DFT results

Compound, Case, Theory, Remark, "Log10 of the reaction probability per collision from the gas (300 °C, if the layer doesn't block it)"
the reaction SiH3N(CH3)2* → N(CH3)2* + SiH3* on Si-terminated tetragonal MoSi2(112) precovered with 1.8 C6H6 per nm², 1.65 nm² cell, harmonic transition-state theory on rev-vdW-DF2, "this method missed its lab check on clean surfaces' barriers; the barrier may be too high, as the path starts above the reactants' lowest state; the surface itself rearranges; any barrier to entering the layer is left out; may be too fast, as any rise to the separated fragments isn't counted", -8.0
reaction Ru(C6H6)(tmm)* → Ru(CH2C(CH)CH2)(C6H6)* + H* on Ru(0001) precovered with 7.5 CO per nm², "1.59 nm² cell, tmm: trimethylenemethane", harmonic transition-state theory on RPBE//rev-vdW-DF2, "any barrier to entering the layer is left out; may be too fast, as any rise to the separated fragments isn't counted", -16.4